Calculated properties

r2SCAN+rVV10 predicts that anatase TiO2 with 2 Lu for Ti and 1 O vacancy in 12 formula units (lowest arrangement found, stress-free, space group P1) (remark: not checked against measurements) has an average Ti bond length of 1.922 Å, a length of the shortest bond to any titanium atom of 1.791 Å, an effective coordination number of Ti of 5.4, a maximum deviation of titanium from its ideal crystallographic position of 0.36 Å, an average Lu bond length of 2.152 Å and a length of the shortest bond to any lutetium atom of 2.075 Å. r2SCAN+rVV10 predicts that rutile TiO2 with 1 La for Ti and 1 V for Ti in 8 formula units (lowest arrangement found, stress-free, space group P1) (remark: not checked against measurements; the rutile cell is partly reconstructed) has an average Ti bond length of 1.909 Å, a length of the shortest bond to any titanium atom of 1.765 Å, an effective coordination number of Ti of 5, a maximum deviation of titanium from its ideal crystallographic position of 0.57 Å, an average La bond length of 2.380 Å and a length of the shortest bond to any lanthanum atom of 2.313 Å. r2SCAN+rVV10 gives anatase TiO2 with 2 In for Ti and 1 Mo for Ti in 8 formula units (lowest arrangement found, stress-free, space group P1) (remark: not checked against measurements) an average Ti bond length of 1.939 Å, an effective coordination number of Ti of 5.7, an average In bond length of 2.132 Å, an effective coordination number of In of 5.9, an average Mo bond length of 1.890 Å and an effective coordination number of Mo of 5.5. r2SCAN+rVV10 predicts that α-PbO2-type TiO2 with 1 In and 1 P both substituting for Ti per 8 formula units (lowest-energy configuration found, zero stress, space group P1) (remark: not checked against measurements; the α-PbO2-type cell's phonons weren't tested) has an average Ti bond length of 1.916 Å, an effective coordination number of Ti of 4.9, an average P bond length of 1.563 Å, an effective coordination number of P of 4, an average In bond length of 2.152 Å and an effective coordination number of In of 5.7. r2SCAN+rVV10 predicts that Hf-substituted rutile TiO2 (1 Hf_Ti per 8-f.u. cell) (P-1 structure, constrained to the IrO2 lattice in the (101) film plane) (remark: not checked against measurements; for one orientation of the dopants) has an average Ti bond length of 1.947 Å, a length of the shortest bond to any titanium atom of 1.894 Å, an effective coordination number of Ti of 5.9, a maximum deviation of titanium from its ideal crystallographic position of 0.10 Å, an average Hf bond length of 2.047 Å and a length of the shortest bond to any hafnium atom of 2.027 Å. r2SCAN+rVV10 gives rutile TiO2 with 1 Ti replaced by La and 1 by Sb in a supercell of 8 formula units (lowest-energy configuration found, zero stress, space group C2) (remark: not checked against measurements; the rutile cell is partly reconstructed; functionals give different forms of the rutile cell) an average Ti bond length of 1.912 Å, a length of the shortest bond to any titanium atom of 1.775 Å, an effective coordination number of Ti of 5, a maximum deviation of titanium from its ideal crystallographic position of 0.48 Å, an average Sb bond length of 2.004 Å and a length of the shortest bond to any antimony atom of 1.982 Å. r2SCAN+rVV10 predicts that anatase TiO2 with 2 Sc for Ti and 1 Mo for Ti in 8 formula units (lowest arrangement found, stress-free, space group Cm) (remark: not checked against measurements) has an average Ti bond length of 1.947 Å, an effective coordination number of Ti of 5.8, an average Sc bond length of 2.066 Å, an effective coordination number of Sc of 5.9, an average Mo bond length of 1.896 Å and an effective coordination number of Mo of 5.8. r2SCAN+rVV10 gives brookite TiO2 with 1 Al for Ti and 1 P for Ti in 8 formula units (lowest-energy configuration found, zero stress, space group P1) (remark: not checked against measurements; the brookite cell is partly reconstructed; the brookite cell's phonons weren't tested) an average Ti bond length of 1.933 Å, an effective coordination number of Ti of 5.4, an average Al bond length of 1.900 Å, an effective coordination number of Al of 5.8, an average P bond length of 1.548 Å and an effective coordination number of P of 4. r2SCAN+rVV10 gives Te-substituted rutile TiO2 (3 Te_Ti per 8-f.u. cell) (one SQS supercell relaxed to zero stress, C2 symmetry) (remark: not checked against measurements) an average Ti bond length of 1.937 Å, a length of the shortest bond to any titanium atom of 1.825 Å, an effective coordination number of Ti of 5.2, a maximum deviation of titanium from its ideal crystallographic position of 0.43 Å, an average Te bond length of 1.992 Å and a length of the shortest bond to any tellurium atom of 1.890 Å. r2SCAN+rVV10 predicts that α-PbO2-type TiO2 co-doped with 2 V on Ti sites and 2 N on O sites in 8 formula units (lowest-energy configuration found, zero stress, space group P21) (remark: not checked against measurements; the α-PbO2-type cell's phonons weren't tested) has an average Ti bond length of 1.935 Å, an effective coordination number of Ti of 5.4, an average V bond length of 1.844 Å and an effective coordination number of V of 4.5. r2SCAN+rVV10 gives rutile TiO2 with 1 Hf for Ti in 8 formula units ((110) film clamped to the lattice of SnO2, space group Cm) (remark: not checked against measurements; functionals give different space groups; for one orientation of the dopants) an average Ti bond length of 1.938 Å, a length of the shortest bond to any titanium atom of 1.753 Å, an effective coordination number of Ti of 4.9, a maximum deviation of titanium from its ideal crystallographic position of 0.38 Å, an average Hf bond length of 2.099 Å and a length of the shortest bond to any hafnium atom of 2.084 Å. r2SCAN+rVV10 predicts that the 180° DW on (100) in tetragonal PbTiO3 (biaxially strained by +1% in the plane perpendicular to the polarization) has a d_mean(Ti) inside a domain of 2.007 Å, a d_mean(Pb) inside a domain of 2.659 Å, a mean bond length dav of Ti in the domain-wall layer of 2.002 Å, a mean bond length dav of Pb in the domain-wall layer of 2.820 Å, a mean Pb bond length at the transition state for domain-wall motion of 2.825 Å and a mean Ti bond length at the transition state for domain-wall motion of 1.994 Å.